Simulation summary

Cu2Sb2Se5, neutral V_Sb in a sheet, 36-atom cell / DFT-r2SCAN (remark: doubtful) / electron work function: 5.57 eV
tetragonal Ir5ZnAl4 (101) (P4/mmm), 11.7 Å film / DFT-PBEsol / electron work function: 4.16 eV
Pb8Te, (001) slab, about 10 Å thick / SG4 / electron work function: 3.69 eV
hexagonal LaScCu4 (10-10) (P6/mmm), 11.0 Å film / HISS / electron work function: 3.92 eV
V3W5 (P4/mmm), (110) surface, 10.9 Å film / r²SCAN+SOC / electron work function: 4.90 eV
orthorhombic La6ZnIn5 (100) (Cmmm), 8.2 Å film / AM05 / electron work function: 2.81 eV
tetragonal TiAgAl2 (100) (I-4m2), 7.8 Å film / HLE17 / electron work function: 4.49 eV
tetragonal SrZn2InGa (100) (I4mm), 8.8 Å film / DFT (LDA) / electron work function: 3.20 eV
orthorhombic CaRuGa2 (010) (Pnma), 10.2 Å film / DFT-PBEsol / electron work function: 3.91 eV
rhombohedral Mn3N2 (0001) (R-3c), 6.8 Å film / r²SCAN+rVV10 / electron work function: 5.03 eV
rhombohedral Np2NSb (11-20) (R-3m), 6.7 Å film / DFT (LDA) / electron work function: 3.48 eV
monoclinic NbTi5C6 (010) (C2/m), 4.6 Å film / r²SCAN+SOC / electron work function: 3.96 eV